{"formula": "La2IrIn8", "sg": "P4/mmm", "case": "r2SCAN structure", "xc": "r2SCAN + Boltzmann transport with a constant mean free path", "remark": "this method missed its lab check; so anisotropic that a polycrystal's value can lie far from the mean", "ordinary Hall coefficient R0 at 295 K in a weak field parallel to a (negative for electron-like carriers) [×10⁻¹⁰ m³/C]": -2.75, "low-field ordinary Hall coefficient RH at 295 K for B ∥ c [×10⁻¹⁰ m³/C]": -4.62, "orientation-averaged normal Hall coefficient at 295 K (low field, negative for n-type conduction) [×10⁻¹⁰ m³/C]": -3.37}
{"formula": "parallel-stacked bilayer InSe in the AbbA BccB configuration", "case": "compressed along the stacking direction at 8 GPa, stacking written bottom first, anions in caps", "xc": "rev-vdW-DF2 with spin-orbit coupling", "remark": "not checked against measurements", "calculated Eg [eV]": 0.66}
{"formula": "gas-phase dissociative electron attachment e⁻ + SnMeF3 → SnF3⁻ + CH3", "xc": "CCSD(T)//ωB97X-D3(BJ)", "remark": "not checked against measurements", "reaction threshold energy from thermochemistry at 0 K [eV]": -1.05}
{"formula": "zircon-type HfSiO4", "case": "substitutional Ti on the Hf site (Ti_Hf)", "xc": "HSE", "remark": "this charge state isn't settled", "nearest-neighbour Ti–O distance, charge state +2 [Å]": 1.89, "Δr(Ti) from the lattice site, q = +2 [Å]": 0.30, "nearest-neighbour Ti–O distance, charge state 0 [Å]": 2.04, "Δr(Ti) from the lattice site, q = 0 [Å]": 0.00, "nearest-neighbour Ti–O distance, charge state -1 [Å]": 2.12, "Δr(Ti) from the lattice site, q = -1 [Å]": 0.00}
{"formula": "the aqueous cleavage of the Si-O bond of Si(OH)3-OSi(OH)F2 (a cluster model of SiO2) by HF", "case": "3 further explicit waters, etchant at 1 mol/L, associative path", "xc": "ωB97M-V/C-PCM//B3LYP-D4", "remark": "this method missed its lab check", "ΔG of the reactant complex vs. separated reactants (25 °C) [kJ mol⁻¹]": 12.8, "Gibbs activation energy ΔG‡ of TS1 measured from the separate reactants (2 H transfers with formation of the Si-F bond, 25 °C) [kJ mol⁻¹]": 45.8, "ΔG(INT) vs. separated reactants (adduct, 25 °C) [kJ mol⁻¹]": 30.3, "Gibbs free energy ΔG at 25 °C of the second transition state, in which the Si–O bond breaks and H is transferred, referenced to infinitely separated reactants [kJ mol⁻¹]": 33.3, "G(product complex) − G(separated reactants) at 25 °C [kJ mol⁻¹]": 2.6}
{"formula": "wurtzite ZnO", "sg": "P63mc", "case": "C on O's site, neutral, 2 unpaired electrons, 1e20 defects/cm³, averaged over directions", "xc": "HSE06 (partly with r2SCAN force constants) + T-matrix and Boltzmann transport", "remark": "the same calculation in r2SCAN missed its lab check; leaves out scattering by the defect's spin or reorientation; the change in the bonds probably reaches beyond the atoms calculated; from a small supercell, whose images affect the defect strongly", "κL (300 K, defect mass perturbation only) [W/mK]": 54.1, "κL (300 K, defect IFC perturbation only) [W/mK]": 32.7}
{"formula": "dissociation of gaseous SiF2ClI⁺ into SiF2I and Cl⁺", "xc": "ωB97M-V//ωB97X-D3(BJ)", "remark": "not checked against measurements", "reaction energy for dissociation at 0 K [eV]": 7.78}
{"formula": "ZnF2(110)", "case": "ligand transfer F* + AlCl(CH3)2 → Cl* + AlF(CH3)2, which hands Cl to a top Zn atom (originally bonded to 5 F), 1.65 nm² cell", "xc": "r2SCAN+rVV10", "interatomic Cl-Zn distance in the activated complex (bond made by the reaction) [Å]": 2.24, "interatomic Al-F distance in the activated complex (bond made by the reaction) [Å]": 1.91, "Al-Cl separation at the saddle point (bond broken in the reaction) [Å]": 3.26, "F-Zn separation at the saddle point (bond broken in the reaction) [Å]": 2.18, "lower bound on ν‡, the imaginary frequency at the saddle point [cm-1]": 76}
{"formula": "Mo(C6H6)(CO)3(g) + 6 O2(g) → Mo(s) + 6 CO2(g) + 3 CO(g) + 3 H2(g)", "xc": "rev-vdW-DF2", "remark": "this method missed its lab check, putting depositions too far uphill", "electronic energy change of the reaction, ΔE [eV]": -21.24, "reaction free energy at 200 °C with each gas at 1 bar [eV]": -24.80, "reaction free energy at 300 °C with each gas at 1 bar [eV]": -25.43, "reaction free energy at 400 °C with each gas at 1 bar [eV]": -26.07}
{"formula": "gaseous Rh(NH2)", "case": "name: amidorhodium", "xc": "ωB97M-V//ωB97X-D3(BJ)", "remark": "the singlet is spin-contaminated, so the true gap is probably about twice this", "triplet-to-singlet electronic energy change [eV]": 0.22}
{"formula": "anatase TiO2 supercell of 8 formula units with 1 Ti replaced by Al and 1 H added interstitially", "case": "relaxed to zero stress, lowest-energy configuration sampled, SG P1, axes as in ideal anatase, a ≤ b", "xc": "LDA", "remark": "the same calculation in PBEsol on the r2SCAN+rVV10 structure missed its lab check", "ε∞,aa": 6.40, "ε∞ (E ∥ b)": 6.22, "c-axis electronic dielectric constant": 5.68}
{"formula": "interstitial H in non-crystalline In-Ga oxide of metal ratio In:Ga = 1:2", "case": "model 4 (180 atoms/cell), Fermi level at EC, reservoir ½H2", "xc": "DD-PBE0", "remark": "a learned potential made the glass; not checked against measurements", "lowest defect formation energy over all sites, charge state +1 [eV]": -0.67, "E_form at the most stable site (q = -1, hydride only for q = -1) [eV]": 0.07}
{"formula": "isolated W adatom on Cu(100) with 25% In in the top layer", "xc": "r2SCAN+rVV10", "remark": "this method missed its lab check on metal adatoms; functionals disagree on its spin; the added element's arrangement is assumed; one such structure, met by chance", "E_ads (free-atom reference) after it has entered or rearranged the surface [eV]": -4.914}
{"formula": "single-layer α-In2Se3", "case": "in a form with sixfold metals and the middle anion moved towards a lower metal, on its own relaxed lattice", "xc": "r²SCAN", "remark": "not checked against measurements", "ΔE_tot w.r.t. the polar polymorph [meV per 5-atom cell]": 33.36}
{"formula": "bare monoclinic HfO2(-111)", "case": "ligand transfer O* + SOCl2 → O-SOCl* + Cl*, which hands Cl to a top Hf atom (originally bonded to 6 O), 1.31 nm² cell", "xc": "HSE06-D3(BJ)//r2SCAN+rVV10", "remark": "not checked against measurements", "adsorption energy before reaction (negative if bound) [eV]": -1.35}
{"formula": "bare Ru(0001) slab", "case": "reaction Ru(chd)(CO)3 → C9H7O3Ru* + H* (by C-H scission; Ru(chd)(CO)3 = tricarbonyl(1,3-cyclohexadiene)ruthenium) at a full inhibitor layer of ethanol (bound by EtOH → C2H5O* + ½ H2; 5.7 per nm²), A = 1.57 nm² per cell", "xc": "r2SCAN+rVV10", "remark": "not checked against measurements; no path to this product was searched; the inhibitors move aside, over an unknown barrier", "adsorbed-product state energy with respect to the isolated reactants [eV]": -1.92}
{"formula": "Ruddlesden-Popper Sr2HfO4", "case": "(001) film at -2% biaxial strain, space group Pbca, the ideal Ruddlesden-Popper cell's axes a ≤ b", "xc": "PBEsol on r2SCAN+rVV10 geometries", "remark": "not checked against measurements", "mean O Born charge Z* parallel to a [e]": -2.59, "⟨Z*bb⟩ of O [e]": -2.59, "average c-axis Born charge of oxygen [e]": -2.57}
{"formula": "gaseous ReS2", "case": "name: rhenium disulfide", "xc": "r2SCAN-D4//ωB97X-D3(BJ)", "remark": "not checked against measurements", "ionisation energy (vertical) [eV]": 8.75, "vertical electron affinity [eV]": 2.34, "EA_adiab [eV]": 2.31, "negative-ion vertical detachment energy [eV]": 2.43}
{"formula": "clean TiN (100) facet", "case": "(1-ethyl-1,4-cyclohexadiene)(ethylbenzene)ruthenium adsorbed on a full inhibitor layer of butanethiol (bound by BuSH → C4H9S* + ½ H2; 5.6 per nm²), A = 1.78 nm² per cell", "xc": "r2SCAN+rVV10", "remark": "not checked against measurements; the reference layer relaxed to a lower form", "molecular ΔE_ads (negative for binding) [eV]": -0.52}
{"formula": "reaction of the SiGe model cluster Si(GeH3)(OH)2-GeH3 with two molecules of HF in water that breaks the Si–Ge bond", "case": "3 extra explicit H2O, [preassociated etchant] = 1 M, associative mechanism", "xc": "r2SCAN-D4/SMD//B3LYP-D4", "remark": "this method missed its lab check; the change with temperature is unreliable; ωB97M-V's barriers for Ge and SiGe are far above those from measured etch rates", "log10 of the Eyring rate constant per bond (s⁻¹) at 80 °C and 1 M preassociated etchant": 2.6}
{"formula": "interfacial B in the Mo(110)/SiO2(0001) coincidence interface (crystalline SiO2, α-quartz structure, O-terminated)", "case": "substituting for Mo 1.5 Å from the interface plane, one solute atom per 1.19 nm², matched at 17:6 surface cells, rotated by 4.7°, SiO2 strained by -0.9% and -4.3%", "xc": "r²SCAN", "remark": "not checked against measurements; an idealized interface, with no sites tried inside the SiO2; the partner has distorted", "E_seg relative to an interstitial site in bulk Mo (negative if bound) [eV]": -1.52}
{"formula": "gas-phase ion-pair formation e⁻ + CoCp(CO)(NH3) → Co(CO)(NH3)⁺ + Cp⁻ + e⁻", "xc": "ωB97M-V//ωB97X-D3(BJ)", "remark": "not checked against measurements; a ground state's spin is unsure", "reaction threshold energy from thermochemistry at 0 K [eV]": 6.80}
{"formula": "MeSH adsorbed on amorphous Si2N2O with 1.7 NH2, 3.4 OH and 3.4 NH per nm²", "case": "coverage 0.85 per nm², intact", "xc": "r2SCAN+rVV10", "remark": "not checked against measurements; one small patch, and a learned potential made the glass; the surface is metastable, as it has a lower form", "E_slab+ads − E_slab − E_ads,free [eV]": -0.55}
{"formula": "oxygen vacancy with 2 incorporated hydrogen atoms near the interface of amorphous HfO2 on amorphous InGaZn4O7", "case": "2.7 angstroms inside the InGaZn4O7 (amorphous) from interface 1", "xc": "r²SCAN", "remark": "one site in one model; the passivant doesn't stay bonded at the defect; this method missed its lab check", "O–H separation at charge state +4 [Å]": 1.001, "harmonic O–H stretching wavenumber in charge state +4 [cm-1]": 3037, "anharmonic O-H stretch LVM frequency, charge state +4 [cm-1]": 2628, "harmonic O-D stretch wavenumber at charge state +4 [cm-1]": 2211, "anharmonic O-D stretch wavenumber at charge state +4 [cm-1]": 2002}
{"formula": "C2H4 on dehydrated amorphous SiO2 with strained, exposed Si and 1.4 free OH/nm²", "case": "0.69 intact molecules per nm²", "xc": "ωB97M-V//r2SCAN+rVV10", "remark": "the same calculation in r2SCAN+rVV10 missed its lab check; one small patch, and a learned potential made the glass; the surface is metastable, as it has a lower form; at best metastable, as a reacted form is lower in r2SCAN+rVV10", "E_slab+ads − E_slab − E_ads,free [eV]": -0.43}
{"formula": "a-InGaZnO4", "case": "H atom (neighbours In at 1.85 Å (which has 4 O), In at 1.90 Å (4 O); nearest O at 2.59 and 2.60 Å) at interstitial H (charge -1; as H on metal; nearest metals In at 1.8 Å, In at 1.9 Å, Ga at 3.1 Å, Ga at 3.2 Å and Zn at 3.4 Å)", "xc": "LAK on r2SCAN geometries", "remark": "such values missed their lab check, which had only other elements; a learned potential made the glass; usually not the lowest form at this charge; includes a lasting rearrangement of the glass", "C_Q(²H) [MHz]": 0.064, "asymmetry parameter η of the electric field gradient tensor": 0.32}
{"formula": "an intermediate of the gas-phase ligand exchange BCl3 + BH3 → BHCl2 + BH2Cl", "case": "singlet, with both the old and the new bonds", "xc": "ωB97X-D3(BJ)", "B–Cl distance (bond broken in the reaction) [Å]": 1.92, "B-Cl Mayer bond order (bond broken by the reaction)": 0.78, "B–H distance (bond broken in the reaction) [Å]": 1.32, "B-H Mayer bond order (bond broken by the reaction)": 0.51, "boron–hydrogen distance for the bond that the reaction forms [Å]": 1.33, "Mayer bond order of the B–H bond formed in the reaction": 0.46}
{"formula": "bare monoclinic HfO2(-111)", "case": "reaction Hf(OCH3)* + CH3OH(g) → Hf(OCH3)2* + H* (on O) at a top Hf atom (originally bonded to 6 O), 1.31 nm² cell", "xc": "ωB97M-V//r2SCAN+rVV10", "remark": "not checked against measurements", "reaction energy of ligand uptake [eV]": -1.73}
{"formula": "LaRh6Ge4", "sg": "P-6m2, hexagonal", "case": "DFT-r2SCAN optimised crystal structure", "xc": "HSE06 + Boltzmann transport with a constant mean free path", "remark": "not checked against measurements", "orbital magnetoresistance with the field perpendicular to the current (three-axis average, field × mean free path = 100 T nm) [%]": 1.1, "orbital magnetoresistance with the field perpendicular to the current (three-axis average, field × mean free path = 1000 T nm) [%]": 35, "orbital magnetoresistance with field parallel to current (average of three axes, B times mean free path = 100 T nm) [%]": 0.31, "orbital magnetoresistance with field parallel to current (average of three axes, B times mean free path = 1000 T nm) [%]": 9.1}
{"formula": "amorphous In-Ga-Zn-O (In:Ga:Zn = 2:2:1)", "case": "Zn atom (bonded to 5 O at 1.99 to 2.44 Å), pristine structure from quench run 6", "xc": "r²SCAN", "remark": "such values missed their lab check; a learned potential made the glass", "⁶⁷Zn quadrupolar coupling constant C_Q [MHz]": -16.5, "asymmetry parameter η of the electric field gradient tensor": 0.88}
{"formula": "an isolated pair of neutral Ne and As atoms", "case": "lowest electronic state found, the interaction energy over the bare nuclei's repulsion", "xc": "scalar-relativistic r2SCAN", "remark": "not checked against measurements", "V(r)/[Z₁Z₂e²/(4πε₀r)] at a separation of 0.45 Å": 0.0860, "V(r)/[Z₁Z₂e²/(4πε₀r)] at a separation of 0.5 Å": 0.0705, "V(r)/[Z₁Z₂e²/(4πε₀r)] at a separation of 0.6 Å": 0.0495, "V(r)/[Z₁Z₂e²/(4πε₀r)] at a separation of 0.7 Å": 0.0351, "V(r)/[Z₁Z₂e²/(4πε₀r)] at a separation of 0.8 Å": 0.0239, "V(r)/[Z₁Z₂e²/(4πε₀r)] at a separation of 0.9 Å": 0.0160}
{"formula": "gas-phase bond fission of GeCl3(OCH2CF3) yielding GeCl2(OCH2CF3) + Cl", "xc": "B2GP-PLYP-D3(BJ)//ωB97X-D3(BJ)", "remark": "not checked against measurements", "0 K bond dissociation energy [eV]": 3.79}